First-principles data

We ran r2SCAN meta-GGA on a Ga atom (bonded to 5 O; 3.47 Å from the defect) at interstitial H (charge -1; as a hydroxyl; nearest metals Ga at 2.4 Å, Ga at 2.5 Å, Zn at 2.8 Å, Ga at 2.9 Å and Ga at 3.0 Å) in amorphous Ga-Zn oxide (Ga:Zn = 5:1) (remark: such values missed their lab check; a learned potential made the glass; metals trap two of the electrons; includes a lasting rearrangement of the glass) and found that its ⁷¹Ga quadrupolar coupling constant C_Q is 7.1 MHz and its asymmetry parameter η of the electric field gradient tensor is 0.07.
We ran DFT (PBEsol) on Cu randomly substituted for Ru in Ru (P63/mmc) (defect-to-lattice-site ratio 3.1:100) and found that its density ρ is 12.6 g/cc and its volume change relative to the perfect crystal with the same number of lattice sites (uncertainty at least 0.5 percentage points) is -0.3 %.
We ran r²SCAN+rVV10 on rock salt-type Al0.67Sc0.33N:Mg,Si (2.08% Mg, 2.08% Si, relative to all cations) (stress-free, Al30Sc16SiMgN48 SQS supercell, one configuration) (remark: this method missed its lab check) and found that its energy relative to the wurtzite phase is 107.5 meV per formula unit.
When the transition state of the gas-phase ligand exchange Pt(CH2CHCH2)2 + Si2H6 → PtH(CH2CHCH2) + CH2CHCH2SiH2SiH3 (singlet path, step 2 of 2) is calculated with ωB97X-D3(BJ), the Pt-C internuclear distance for the bond broken in going from reactants to products is 2.22 Å, the Mayer bond order of the Pt–C bond broken in the reaction is 0.39, the Si-H internuclear distance for the bond broken in going from reactants to products is 2.83 Å, the Mayer bond order of the Si–H bond broken in the reaction is 0.02, the r(Pt–H) for the bond made in the reaction is 1.59 Å and the MBO of the Pt–H bond that forms in the reaction is 0.89.
When Re(i) diffusion in ZrN (Fm-3m) is calculated with r2SCAN meta-GGA (remark: not checked against measurements), the migration energy for three-dimensional diffusion is 1.18 eV and the formation energy of the highest transition state for Re migration, referenced to bulk Re is 11.23 eV.
When the protonolysis reaction Ta(OH)2Cl3(g) + H2O(g) → Ta(OH)3Cl2(g) + HCl(g) is calculated with PW6B95-D3(BJ)//ωB97X-D3(BJ) (remark: the same calculation in ωB97M-V missed its lab check on activation energies; the saddle lies below the separated products), the enthalpic barrier at 298 K from infinitely separated reactants along the singlet reaction path is 2.3 kJ mol⁻¹.
When the B–Ca complex (B(Ga)–Ca(Ga)) in wurtzite GaN (charge 0, spin 1/2, about Cs symmetry, nucleus: Ga with 4 N at 1.93 to 1.96 Å, 1.96 Å from the atom with the most spin) is calculated with HSE06 hybrid DFT (remark: the isotropic part lacks core polarization), the ⁶⁹Ga principal hyperfine coupling constant (smallest in magnitude) is -88.2 MHz, the intermediate-magnitude principal value of the ⁶⁹Ga hyperfine tensor is -95.2 MHz and the gallium-69 hyperfine parameter along the principal axis of strongest coupling is -99.3 MHz.
When a free-standing 1.24 nm thick (010) film of TiSi2 (Fddd) (with a the shortest axis and c the longest, 18 atomic layers, both faces Si-terminated and cut 0.72 Å above the next Ti layer, with 4.9 N atoms/nm² adsorbed in an ordered layer on the top face, 300 K, current along [10-1]) is calculated with r2SCAN meta-GGA (remark: not checked against measurements; partly reconstructed from the ideal cut), the ballistic Landauer conductance per unit width at μ − E_F = -0.2 eV is 5.94 G₀/nm, the ballistic Landauer conductance per unit width at μ − E_F = -0.1 eV is 5.67 G₀/nm, the ballistic Landauer conductance per unit width at μ − E_F = +0.1 eV is 5.86 G₀/nm and the ballistic Landauer conductance per unit width at μ − E_F = +0.2 eV is 6.21 G₀/nm.
When a B interstitial defect (B(i)) in zinc-blende GaSb (F-43m) (in the lowest-energy configuration along its migration path) is calculated with r2SCAN meta-GGA (remark: a rival form or path lies close; not checked against measurements), the Ω_rel for q = +1 with E_F at the valence-band maximum is 14.2 Å3 and the defect relaxation volume in charge state +1 at E_F = E_CBM is 36.8 Å3.
We ran transition-state theory on RPBE//r²SCAN+rVV10 on the reaction O-H* + O-Ta(NtBu)(NEt2)2* → (O)2Ta(NtBu)(NEt2)* + HNEt2 (later ligand exchange; following O-H* + Ta(NtBu)(NEt2)3 → O-Ta(NtBu)(NEt2)2* + HNEt2; the grafted Ta is bonded to two O of the surface) on a-InGaZnO4 surface, OH coverage 6.9 nm⁻² (1.16 nm² supercell) (remark: r2SCAN+rVV10 missed its lab check on barriers; a higher saddle may lie on the way; a lower path may exist; one patch of a glass that a learned potential made) and found that its lg(k/s⁻¹) at 100 °C is 3.2, its lg(k/s⁻¹) at 200 °C is 5.1, its lg(k/s⁻¹) at 300 °C is 6.3 and its lg(k/s⁻¹) at 400 °C is 7.2.
When an I interstitial defect (I(i)) in Pt (Fm-3m) (other low-energy I position, CN = 6 (Pt), 1.97 Å to the nearest regular Pt lattice site) is calculated with r2SCAN meta-GGA (remark: run without spin, though r2SCAN would give the crystal moments), the I Bader charge is 1.00 e and the I Bader volume is 13.9 Å3.
We ran HSE06 hybrid DFT on a Cr interstitial defect (Cr(i)) in YAG (Al5Y3O12) (chemical potentials referenced to the elemental phases) (remark: a lower state may be missing; a hybrid suits this metal reservoir poorly; not checked against measurements) and found that its E_form (E_F at midgap) is 2.94 eV, its favoured charge state with the Fermi energy at the middle of the band gap is 3 e, its formation energy at the VBM for charge state +4 is -7.38 eV, its formation energy at the VBM for charge state +3 is -6.49 eV, its formation energy at the VBM for charge state +2 is -3.30 eV and its formation energy at the VBM for charge state +1 is 1.31 eV.
When 16-formula-unit rock-salt MgO supercell with 4 Sc_Mg and 2 V_Mg (most stable configuration found, fully relaxed (zero stress), space group C2/m, a ≤ b ≤ c in pseudocubic setting, single domain, clamped, 0 K) is calculated with DFT (PBEsol) (remark: the same calculation in r2SCAN+rVV10 missed its lab check; r2SCAN+rVV10 misses the rise in permittivity seen in real (Be,Mg)O films), the orientationally averaged static dielectric constant is 13.9, the static dielectric constant along a is 13.9, the ε_b(0) is 13.9 and the c-axis static dielectric constant is 13.9.
We ran LAK on r²SCAN geometries on an O atom (bonded to 2 In, 1 Ga and 1 Zn; to 2 In and 1 Ga without the defect; 2.51 Å from the defect) at interstitial H (charge -1; as H on metal; nearest metals In at 1.9 Å, In at 1.9 Å, Zn at 2.3 Å, In at 2.7 Å and Ga at 3.3 Å) in amorphous In-Ga-Zn oxide (In:Ga:Zn = 3:2:1) (remark: such values missed their lab check; a learned potential made the glass; usually not the lowest form at this charge) and found that its ¹⁷O NMR quadrupolar coupling parameter C_Q is -1.45 MHz.
We ran PBEsol on HSE06 geometries on Hf on Al's site next to Mg on Al's site in θ-Al2O3 (C2/m) (charge -1, spin 1/2, on the Al site with 6 O at a mean 1.93 Å and the Al site with 6 O at a mean 1.93 Å, about C1 symmetry, nucleus: O with 3 Al at 1.78 to 1.83 Å, 3.18 Å from the atom with the most spin) and found that its isotropic hyperfine parameter a for ¹⁷O is -106 MHz, its ¹⁷O dipolar hyperfine coupling T (A∥ = a_iso + 2T) is -8.63 MHz, its ¹⁷O quadrupole coupling constant is 3.23 MHz and its integrated spin magnetization in the atom's Voronoi volume is 0.078 electrons.
We ran HSE06 hybrid DFT on an H interstitial near where Al2SiO5 meets the (0001) face of GaN (2.5 Å into the amorphous Al2SiO5 from interface 1, the Ga face, (0001), of GaN against Al2SiO5, bonded to 1 O at charge +1, bonded to 1 Al + 1 Si at charge -1, Fermi level at the VBM of GaN, against H2 molecules) (remark: one site in one model; includes a wider rearrangement of the stack; not checked against measurements) and found that its formation energy of the defect with charge q = -1 is 3.84 eV.